Formula & Symmetry & System & Method & Remark & Calculated E$_{gap}$ [eV] \\
\hline
CoMnS$_3$ & P2$_1$/m & (010) slab, 8.2-Å-thick slab & DFT-PBEsol & doubtful & 0.0 \\
Yb$_2$AgAuIn$_4$ & Amm2 & - & DFT-HSE06 & - & 0.0 \\
V$_2$MoGe$_6$ & C222 & (001) slab, 19.7-Å-thick slab & BLYP & - & 0.0 \\
InSbO$_3$ & R-3 & two-dimensional (2D) nanosheet, layer number N = 1 & PBEsol+D3 & - & 3.3 \\
V$_4$W$_5$ & C2/m & (010) slab, 8.6-Å-thick slab & r2SCAN+SOC & - & 0.0 \\
Ir$_3$Rh & Pm-3m & - & MS1 & - & 0.0 \\
LaTlSeTe & R3m & (11-20) slab, 6.7-Å-thick slab & DFT-r2SCAN & - & 1.3 \\
Sc$_3$GaAl$_2$N$_6$ & Cm & - & DFT-PBEsol & doubtful: it relaxed to a cell whose proportions differ from the given one's by over 8% & 2.8 \\